SiOCH model surface of methylated a-SiO2 (2.8 Si-CH3/nm², 1.4 OH/nm²), reaction PH2(tBu) → C4H10P* + H* (by P-H scission, with the H going to the surface's O, opening one of the surface's Si-O bonds; PH2(tBu) = (tert-butyl)phosphine), 1.45 nm² cell, gas at 10 Pa / transition-state theory on rev-vdW-DF2//r2SCAN+rVV10 (remark: this method missed its lab check on sticking probabilities; one patch of a glass that a learned potential made; the product can fall back, so it assumes a further step that takes 1 s; the slab may have a lower form; with estimated vibrations) / log10 of the net rate per site in s⁻¹, ignoring competing reactions (150 °C): -33.3 / log10 of the net rate per site in s⁻¹, ignoring competing reactions (250 °C): -29.7 / log10 of the net rate per site in s⁻¹, ignoring competing reactions (350 °C): -27.2 / log10 of the net rate per site in s⁻¹, ignoring competing reactions (450 °C): -25.4
bare Ru(0001), reaction [C6H15O3Si]* + Hf(NEtMe)4 → NEtMe* + [C6H15O3Si]Hf(NEtMe)3* (Hf(NEtMe)4 = tetrakis(ethylmethylamido)hafnium) at a full inhibitor layer of trimethoxy(propyl)silane (bound by Si(nPr)(OMe)3 → SiC6H15O3* + ½ H2; 1.9 per nm²), 1.57 nm² cell, gas at 10 Pa / transition-state theory on rev-vdW-DF2//r2SCAN+rVV10 (remark: not checked against measurements; with estimated vibrations) / log10 of the net rate per site in s⁻¹, ignoring competing reactions (150 °C): -31.7 / log10 of the net rate per site in s⁻¹, ignoring competing reactions (250 °C): -27.0 / log10 of the net rate per site in s⁻¹, ignoring competing reactions (350 °C): -23.8
amorphous Si3N4 with 4.3 NH2 and 4.3 NH per 100 Å² of surface, reaction [C5H7O2]* + Mo(MeCp)(CO)2(NO) → [C5H7O2]Mo(MeCp)(CO)(NO)* + CO (Mo(MeCp)(CO)2(NO) = dicarbonyl(methylcyclopentadienyl)(nitrosyl)molybdenum) at a full inhibitor layer of acetylacetone (enol) (bound by Hacac + NH2* → C5H7O2* + NH3; 3.4 per nm²), less one molecule per cell,, 1.16 nm² cell, gas at 10 Pa / transition-state theory on r2SCAN+rVV10 (remark: not checked against measurements; an unconfirmed saddle; its edge-sharing tetrahedra may be unusually reactive; one patch of a glass that a learned potential made; the slab has a lower form; with estimated vibrations) / log10 of the net rate per site in s⁻¹, ignoring competing reactions (150 °C): -11.7 / log10 of the net rate per site in s⁻¹, ignoring competing reactions (250 °C): -9.7 / log10 of the net rate per site in s⁻¹, ignoring competing reactions (350 °C): -8.2
bare W(110), reaction Mo(cht)(CO)3 → Mo(cht)(CO)3* (between the inhibitors; Mo(cht)(CO)3 = tricarbonyl(cycloheptatriene)molybdenum) at a full inhibitor layer of bis(dimethylamino)dimethylsilane (bound by SiMe2(NMe2)2 → SiC4H12N* + C2H6N*; 1.3 per nm²), 1.48 nm² cell, gas at 10 Pa / transition-state theory on rev-vdW-DF2//r2SCAN+rVV10 (remark: not checked against measurements; from a constrained structure, not a true saddle; the inhibitors move aside, over an unknown barrier; the top may be a constrained point on the way into the layer; with estimated vibrations) / log10 of the net rate per site in s⁻¹, ignoring competing reactions (150 °C): -19.2 / log10 of the net rate per site in s⁻¹, ignoring competing reactions (250 °C): -16.5 / log10 of the net rate per site in s⁻¹, ignoring competing reactions (350 °C): -14.6
amorphous HfO2 surface with an OH density of 6.7 nm⁻², reaction O-H* + Hf(NMe2)4 → O-Hf(NMe2)3* + HNMe2 (Hf(NMe2)4 = tetrakis(dimethylamido)hafnium) at a full inhibitor layer of methanesulfonic acid (bound by MeSO3H + OH* → CH3SO3* + H2O; 4.2 per nm²), 1.19 nm² cell, gas at 10 Pa / transition-state theory on rev-vdW-DF2//r2SCAN+rVV10 (remark: not checked against measurements; a surface atom is drawn up, over an unknown barrier; from a constrained structure, not a true saddle; one patch of a glass that a learned potential made; other bonds change too; the top may be a constrained point on the way into the layer; with estimated vibrations) / log10 of the net rate per site in s⁻¹, ignoring competing reactions (150 °C): -16.5 / log10 of the net rate per site in s⁻¹, ignoring competing reactions (250 °C): -14.9 / log10 of the net rate per site in s⁻¹, ignoring competing reactions (350 °C): -13.7
amorphous Al2O3 with 7.2 OH per nm², reaction O-H* + Mo(PhEt)2 → O-Mo(PhEt)(PhEt·H)* (Mo(PhEt)2 = bis(ethylbenzene)molybdenum) at a full inhibitor layer of acetylacetone (enol) (bound by Hacac + OH* → C5H7O2* + H2O; 3.6 per nm²), less one molecule per cell,, 1.11 nm² cell, gas at 10 Pa / transition-state theory on r2SCAN+rVV10 (remark: not checked against measurements; a lower path may exist; an unconfirmed saddle; crowded by its periodic images; one patch of a glass that a learned potential made; the product can fall back, so it assumes a further step that takes 1 s; the slab has a lower form; with estimated vibrations) / log10 of the net rate per site in s⁻¹, ignoring competing reactions (150 °C): -34.2 / log10 of the net rate per site in s⁻¹, ignoring competing reactions (250 °C): -30.8 / log10 of the net rate per site in s⁻¹, ignoring competing reactions (350 °C): -28.5